Computed values

crystal  space group  method  result
Y₃AsO₇  Cmcm, #63  r2SCAN with spin–orbit coupling  VB spin splitting 0.00 meV; coefficient α of the SOC-induced valence-band spin splitting 0.00 eV Å; spin splitting of the conduction band 0.00 meV; coefficient α of the linear-in-k spin splitting in the conduction band 0.00 eV Å
RbMg₂Zn₂P₃  R3̄m, #166  r2SCAN with spin–orbit coupling  VB spin splitting 0.00 meV; coefficient α of the SOC-induced valence-band spin splitting 0.00 eV Å; spin splitting of the conduction band 0.00 meV; coefficient α of the linear-in-k spin splitting in the conduction band 0.00 eV Å
RhSbO₄  P2₁/c, #14  r2SCAN with spin–orbit coupling  VB spin splitting 0.00 meV; coefficient α of the SOC-induced valence-band spin splitting 0.00 eV Å; spin splitting of the conduction band 0.00 meV; coefficient α of the linear-in-k spin splitting in the conduction band 0.00 eV Å
BaBe₂(PO₄)₂  P3̄m1, #164  r2SCAN with spin–orbit coupling  VB spin splitting 0.00 meV; coefficient α of the SOC-induced valence-band spin splitting 0.00 eV Å; spin splitting of the conduction band 0.00 meV; coefficient α of the linear-in-k spin splitting in the conduction band 0.00 eV Å
K₂LiIrH₆  P3̄m1, #164  r2SCAN with spin–orbit coupling  VB spin splitting 0.00 meV; coefficient α of the SOC-induced valence-band spin splitting 0.00 eV Å; spin splitting of the conduction band 0.00 meV; coefficient α of the linear-in-k spin splitting in the conduction band 0.00 eV Å
In₃(BF₄)F₂  Cmcm, #63  r2SCAN with spin–orbit coupling  VB spin splitting 0.00 meV; coefficient α of the SOC-induced valence-band spin splitting 0.00 eV Å; spin splitting of the conduction band 0.00 meV; coefficient α of the linear-in-k spin splitting in the conduction band 0.00 eV Å
Cs₄Re₆S₁₃  C2/c, #15  r2SCAN with spin–orbit coupling  VB spin splitting 0.00 meV; coefficient α of the SOC-induced valence-band spin splitting 0.00 eV Å; spin splitting of the conduction band 0.00 meV; coefficient α of the linear-in-k spin splitting in the conduction band 0.00 eV Å
Cs₂PbCl₄  I4/mmm, #139  r2SCAN with spin–orbit coupling  VB spin splitting 0.00 meV; coefficient α of the SOC-induced valence-band spin splitting 0.00 eV Å; spin splitting of the conduction band 0.00 meV; coefficient α of the linear-in-k spin splitting in the conduction band 0.00 eV Å
Cs₂Li₂CdCl₆  C2/m, #12  r2SCAN with spin–orbit coupling  VB spin splitting 0.00 meV; coefficient α of the SOC-induced valence-band spin splitting 0.00 eV Å; spin splitting of the conduction band 0.00 meV; coefficient α of the linear-in-k spin splitting in the conduction band 0.00 eV Å
HfTa(AsO4)3  R3c  r2SCAN with spin–orbit coupling  VB spin splitting 0.00 meV; spin splitting of the conduction band 8 meV; coefficient α of the linear-in-k spin splitting in the conduction band 0.11 eV Å
RbHg2InS4  I222  r2SCAN with spin–orbit coupling  VB spin splitting 26 meV; spin splitting of the conduction band 0.00 meV; coefficient α of the linear-in-k spin splitting in the conduction band 0.16 eV Å
BaYGa3O7  Cmm2  r2SCAN with spin–orbit coupling  VB spin splitting 0.00 meV; coefficient α of the SOC-induced valence-band spin splitting 0.05 eV Å; spin splitting of the conduction band 0.00 meV